Simulation summary

trigonal Rb3YSb2O6 (P-3m1, trigonal)
functional: r²SCAN
avg. Bader vol. (Rb): 25.1 Å3
avg. Bader vol. (Y): 12.6 Å3
avg. Bader vol. (Sb): 27.4 Å3
avg. Bader vol. (O): 16.6 Å3

orthorhombic La2Fe9Al (Cmmm, orthorhombic)
functional: r²SCAN
V/N: 15.9 A^3/atom

BaNi5Si2 (Immm)
functional: r²SCAN
ħω_p (intraband, unscreened): 3.50 eV
lowest unscreened intraband plasma energy over electric-field directions: 2.82 eV
lowest bulk plasmon energy: 12.83 eV
negative of the ratio of the real to the imaginary part of the permittivity at 633 nm: 0.31
solar absorptance of an opaque sample: 41 %
daylight transmission at 10 nm thickness: 29 %

trigonal Ba3Sc2HfO9 (P-3m1, trigonal)
functional: r²SCAN
distance between the nearest hafnium and oxygen atoms: 2.08 angstrom
distance between the nearest scandium and oxygen atoms: 2.09 angstrom
distance between the nearest barium and oxygen atoms: 2.94 angstrom

trigonal Ra3CaAm2O9 (P-3m1, trigonal)
functional: HSE
computed band gap Eg: 2.99 eV

monoclinic USe2Br2 (C2/m, monoclinic)
functional: r2SCAN+rVV10
V/N: 30.8 A^3/atom

tetragonal La6AuIn (I4/mmm, tetragonal)
functional: r²SCAN
ħω_p: 2.95 eV
root-mean-square Fermi velocity: 3.15 ×10⁵ m/s
ρλ: 19.4 ×10⁻¹⁶ Ω m²
lowest free-carrier plasma energy: 2.72 eV
maximum Drude plasma frequency: 3.05 eV
resistivity scaling figure of merit ρλ for the best axis: 17.4 ×10⁻¹⁶ Ω m²

TiTaMn4 (F-43m)
functional: r²SCAN
L* value: 81
CIELAB a* (+ red, − green): 1
CIELAB b*: 0.00
CIELAB chroma: 1

cubic Cs2LiGdBr6 (Fm-3m, cubic)
functional: HSE
computed smallest direct gap: 5.08 eV

tetragonal RhZnSn (P4/nmm, tetragonal)
functional: r²SCAN
real part of the dielectric function at 633 nm: -2.1
dielectric loss factor ε″ at 633 nm wavelength: 6.9

orthorhombic NbS3 (niobium trisulphide) (Cmcm, orthorhombic)
functional: r2SCAN+rVV10
V/N: 18.4 A^3/atom

tetragonal Zr2NbGe2 (P4/mbm, tetragonal)
functional: r²SCAN
elastic shear modulus: 97.1 GPa
Young's modulus E: 240 GPa
transverse contraction ratio: 0.23
calculated density: 7.55 g/cm³
bulk modulus: 149 GPa
universal anisotropy: 0.11